## interstitial H in a non-crystalline In-Ga-Zn mixed oxide (In:Ga:Zn = 1:1:2 by moles of metal), independent structural model 3 with 162 atoms
r²SCAN + transition-state theory results
remark: a learned potential made the glass; the activation energy is too high, to judge by measurements
log10 of the Arrhenius prefactor of the diffusivity in cm²/s for charge +1 between 100 and 400 °C: -1.4

## a-InGaZnO4 (cooled at 3 K/ps) with interstitial H, independent structural model 2 with 168 atoms
DD-PBE0 + transition-state theory with r²SCAN prefactors results
remark: a learned potential made the glass; the activation energy is too high, to judge by measurements
log10 of the Arrhenius prefactor of the diffusivity in cm²/s for charge +1 between 100 and 400 °C: -1.2

## interstitial H in a non-crystalline In-Ga-Zn mixed oxide (In:Ga:Zn = 10:1:1 by moles of metal), independent structural model 1 with 177 atoms
DD-PBE0 + transition-state theory with r²SCAN prefactors results
remark: a learned potential made the glass; the activation energy is too high, to judge by measurements
log10 of the Arrhenius prefactor of the diffusivity in cm²/s for charge +1 between 100 and 400 °C: -0.8